Computed values

r2SCAN+rVV10 predicts that cubic barium tin oxide (Pm-3m) has a formation energy of -2.56 eV/atom.

r2SCAN+rVV10 gives Tl₂Cu₂GeSe₄ (Ibam) a formation energy of -0.35 eV/atom.

r²SCAN predicts that La₂CuAl₇ (I4/mmm) has a formation energy of -0.46 eV/atom.

r²SCAN predicts that GeSb₂O₆ (Pnma) (without spin polarization) has a formation energy of -1.38 eV/atom.